{"compound": "monocation [Co(C2HO4)(H2O)5]⁺ in water solution", "system": "octahedral, quartet, ligand bound by 1 carboxyl O, protonated at carboxyl O; ligand, in any protonation state: oxalate", "method": "B3LYP-D4/C-PCM with no outer waters", "O-H bond distance (most positive H) [Å]": 0.971, "zero-point energy correction [kJ mol⁻¹]": 422.3, "number of atoms directly bonded to the cobalt atom": 6}
{"compound": "aqueous-phase [HfCl2(H2O)5]2+", "system": "distorted pentagonal bipyramidal, singlet", "method": "B3LYP-D4/C-PCM with no outer waters", "O-H bond distance (most positive H) [Å]": 0.973, "zero-point energy correction [kJ mol⁻¹]": 332.0, "number of atoms directly bonded to the hafnium atom": 7}
{"compound": "[Ta(SO4)(OH)3(H2O)2] species in an aqueous medium", "system": "distorted octahedral, singlet, ligand bound by 1 sulfuryl O; ligand, in any protonation state: sulfate", "method": "B3LYP-D4/C-PCM with no outer waters", "O-H bond distance (most positive H) [Å]": 0.971, "zero-point energy correction [kJ mol⁻¹]": 275.9, "number of atoms directly bonded to the tantalum atom": 6}
{"compound": "monocation [Te(OH)3(H2O)2]⁺ in water solution", "system": "distorted SPY-5, singlet", "method": "B3LYP-D4/C-PCM with no outer waters", "O-H bond distance (most positive H) [Å]": 0.972, "zero-point energy correction [kJ mol⁻¹]": 229.6, "number of atoms directly bonded to the tellurium atom": 5}
{"compound": "[AlF3(H2O)3] species in an aqueous medium", "system": "octahedral coordination, spin singlet", "method": "B3LYP-D4/C-PCM with no outer waters", "O-H bond distance (most positive H) [Å]": 0.972, "zero-point energy correction [kJ mol⁻¹]": 214.0, "number of atoms directly bonded to the aluminum atom": 6}
{"compound": "aqueous-phase [SnF(OH)2]−", "system": "trigonal pyramid, spin singlet", "method": "B3LYP-D4/C-PCM with no outer waters", "O-H bond distance (most positive H) [Å]": 0.970, "zero-point energy correction [kJ mol⁻¹]": 66.6, "number of atoms directly bonded to the tin atom": 3}
{"compound": "[Ag(CH2N5)(H2O)] species in an aqueous medium", "system": "linear, singlet, ligand bound by 1 ring N; ligand, in any protonation state: 5-aminotetrazolate", "method": "B3LYP-D4/C-PCM with no outer waters", "O-H bond distance (most positive H) [Å]": 0.972, "zero-point energy correction [kJ mol⁻¹]": 201.8, "number of atoms directly bonded to the silver atom": 2}
{"compound": "aqueous [RuO2F3(H2O)]⁻", "system": "distorted octahedral, triplet", "method": "B3LYP-D4/C-PCM with no outer waters", "O-H bond distance (most positive H) [Å]": 0.972, "zero-point energy correction [kJ mol⁻¹]": 96.7, "number of atoms directly bonded to the ruthenium atom": 6}
{"compound": "[Au(NO3)(H2O)] species in an aqueous medium", "system": "linear, singlet, ligand bound by 1 O; ligand, in any protonation state: nitrate", "method": "B3LYP-D4/C-PCM with no outer waters", "O-H bond distance (most positive H) [Å]": 0.975, "zero-point energy correction [kJ mol⁻¹]": 107.1, "number of atoms directly bonded to the gold atom": 2}
{"compound": "aqueous-phase [CoCl3(OH)(H2O)2]−", "system": "octahedral coordination, spin singlet", "method": "B3LYP-D4/C-PCM with no outer waters", "remark": "a closed shell was kept, though an open one is lower", "O-H bond distance (most positive H) [Å]": 0.973, "zero-point energy correction [kJ mol⁻¹]": 178.0, "number of atoms directly bonded to the cobalt atom": 6}
{"compound": "aqueous species Fe(NH2OH)2(H2O)4³⁺", "system": "octahedral, sextet, ligand bound by 2 O on N, protonated at amine N ×2; ligand, in any protonation state: hydroxylamine", "method": "B3LYP-D4/C-PCM with no outer waters", "O-H bond distance (most positive H) [Å]": 0.973, "zero-point energy correction [kJ mol⁻¹]": 492.4, "number of atoms directly bonded to the iron atom": 6}
{"compound": "aqueous [AlBr(H2O)5]²⁺", "system": "octahedral, singlet", "method": "B3LYP-D4/C-PCM with no outer waters", "O-H bond distance (most positive H) [Å]": 0.974, "zero-point energy correction [kJ mol⁻¹]": 336.8, "number of atoms directly bonded to the aluminum atom": 6}